According to r2SCAN on HSE06 geometries, a complex of P incorporated on the N sublattice and F incorporated on the N sublattice (P_N–F_N) in wurtzite GaN (charge +1, spin 1/2, about C1 symmetry, nucleus: Ga with 4 N at 1.93 to 1.95 Å, 5.17 Å from the atom with the most spin) (remark: this charge is never the stable one) has a net spin on the atom (in its Voronoi cell) of 0.007 electrons.